TPSSh predicts that Hg2ZnSSe2 [Cm] has a theoretical bandgap of 0.44 eV.